ordered Cs$_{0.5}$Rb$_{2.5}$CO$_3$F (space group Pm, monoclinic) | HISS+SOC (remark: doubtful) | hole eff. mass (directional harmonic avg.): 5.486 m_e
SrMg2Zr3N6 (space group C2/m) | mTASK | hole eff. mass (directional harmonic avg.): 0.442 m_e
SnSi$_5$C$_6$ (space group P3m1, trigonal) | DFT-PBEsol | hole eff. mass (directional harmonic avg.): 0.612 m_e | G$_{VRH}$: 155.9 GPa | polycrystalline Young's modulus (Hill): 371.9 GPa | elastic tensor component C$_{11}$: 429.3 GPa | elastic tensor component C$_{12}$: 105.7 GPa
B$_7$N$_5$P$_2$ (space group I-4m2, tetragonal) | DFT-r2SCAN (remark: doubtful) | hole eff. mass (directional harmonic avg.): 0.412 m_e
AlNbO$_4$ (space group I-4m2, tetragonal), initial space group I-4m2 | DFT-r2SCAN | hole eff. mass (directional harmonic avg.): 2.818 m_e
Ge$_6$SeS$_5$ (space group Cm, monoclinic) | r²SCAN+rVV10 (remark: doubtful: the gap is so narrow that the bands may be inverted) | hole eff. mass (directional harmonic avg.): 0.639 m_e
ordered In$_{0.25}$Al$_{0.75}$P$_{0.75}$Sb$_{0.25}$ (space group R3m, rhombohedral) | DFT-PBEsol | hole eff. mass (directional harmonic avg.): 0.261 m_e | G$_{VRH}$: 36.62 GPa | polycrystalline Young's modulus (Hill): 93.66 GPa | elastic tensor component C$_{11}$: 125.7 GPa | elastic tensor component C$_{12}$: 45.34 GPa
Sr₂AuN (space group R3̄m, #166) | DFT (LDA) (remark: doubtful) | hole eff. mass (directional harmonic avg.): 1.117 m_e
TlHSe (space group Pm, monoclinic) | DFT (LDA) (remark: doubtful: the gap is so narrow that the bands may be inverted) | hole eff. mass (directional harmonic avg.): 0.198 m_e
NbGaF$_6$ (space group P312, trigonal) | DFT-PBEsol | hole eff. mass (directional harmonic avg.): 1.384 m_e | G$_{VRH}$: 2.61 GPa | polycrystalline Young's modulus (Hill): 7.17 GPa | elastic tensor component C$_{11}$: 9.86 GPa | elastic tensor component C$_{12}$: 7.13 GPa
YTiNO$_2$ (space group I2$_1$2$_1$2$_1$, orthorhombic) | r²SCAN+D3(BJ) | hole eff. mass (directional harmonic avg.): 0.907 m_e
Cu2AlGaO4 (space group P-6m2), 2 + 2 superlattice | DFT-r2SCAN (remark: doubtful) | hole eff. mass (directional harmonic avg.): 1.709 m_e